ordered Mg0.25Cd0.75O (space group P-4m2)
functional: PET-OMAD-S (machine-learned potential)
volume: 15.0 Å³/atom